Calculated properties

Calculations on the reaction RuHOF3* + H* → RuOF3* + H2* on Ru(0001) with harmonic transition-state theory on RPBE//rev-vdW-DF2 (remark: further bonds break past the saddle) yield a log10 of the forward rate coefficient in s⁻¹ per surface site at 200 °C, for unit coverages of the reactants of 5.5, a log10 of the forward rate coefficient in s⁻¹ per surface site at 300 °C, for unit coverages of the reactants of 7.1, a log10 of the forward rate coefficient in s⁻¹ per surface site at 400 °C, for unit coverages of the reactants of 8.2 and a log₁₀(k_−1/s⁻¹), reverse step, per site with θ = 1 for each reacting adsorbate, T = 300 °C of 7.4.

With harmonic transition-state theory on optB88-vdW//rev-vdW-DF2, we obtain for the loss of one H atom from adsorbed CH₃CH(CH₃)OH to the Rh(111) surface, leaving CH₃C(CH₃)OH* and H*, at a CO precoverage of 9.9 per nm² (A = 1.01 nm²) (remark: the same calculation in rev-vdW-DF2 missed its lab check on clean surfaces' barriers; the barrier may be too low, as DFT didn't follow the whole path; may be too fast, as any rise to the separated fragments isn't counted) a base-10 logarithm of the forward reaction rate constant in s⁻¹ at 200 °C of 5.4, a base-10 logarithm of the forward reaction rate constant in s⁻¹ at 300 °C of 6.7 and a base-10 logarithm of the forward reaction rate constant in s⁻¹ at 400 °C of 7.7.

Calculations on the Br-transfer step from adsorbed AlHBr₂ to the Mo(110) surface, AlHBr₂* → AlHBr* + Br* with harmonic transition-state theory on RPBE//rev-vdW-DF2 (remark: the saddle is mainly another motion than the bond's breaking) yield a base-10 logarithm of the forward reaction rate constant in s⁻¹ at 200 °C of 11.5, a base-10 logarithm of the forward reaction rate constant in s⁻¹ at 300 °C of 11.6, a base-10 logarithm of the forward reaction rate constant in s⁻¹ at 400 °C of 11.7 and a log10 of the reactive sticking coefficient at 300 °C of 0.0.